Calculated properties

[GGA-PBEsol] TbAl2Si2 (P-3m1): magnetic moment = 1.16 Bohr magnetons per atom
[r²SCAN] WTiO4 (P21212), (100) surface, 11.6 Å film: avg. NN distance r_NN = 1.902 Å, extent of the slab's atomic coordinates along the surface normal = 11.66 Å, shortest interatomic distance = 1.828 Å
[vdW-DF-C09] PtIn2 (Fm-3m): DOS within ~0.4 eV of E_F = 0.388 states/eV per atom
[r²SCAN] MoCo₃ (#139), Fe_Co (site 1 of 2), 6.67% Fe: DOS within ~0.4 eV of E_F = 0.826 states/eV per atom, spin polarisation in the vicinity of the Fermi level = -27.67 %, total magnetic moment per cell = 12.45 μ_B, largest atomic spin magnetic moment = 2.664 μ_B
[HSE] (11-20) RuTlTeO₆ surface (#149), 5.3 Å film: largest atomic spin magnetic moment = 0.643 μ_B
[HSE] Zr₃AlC (#63), Hf_Zr (15-fold site), 1 in 18: DOS within ~0.4 eV of E_F = 0.491 states/eV per atom
[PET-OMat-S (machine-learned potential)] YAgSe₂ (#113): compression modulus = 51 GPa
[rMS-RPBEl] Pd6Ge2As (P-62m), (10-10) surface, 17.8 Å film: DOS within ~0.2 eV of E_F = 0.241 states/eV per atom